Calculated properties

Cu$_2$BeSiTe$_4$ (#121) was studied in r2SCAN, where its energy of formation equals -0.18 eV per atom.
Within r2SCAN, NiRhSn$_4$ (#97) is found to have an energy of formation of -0.20 eV per atom.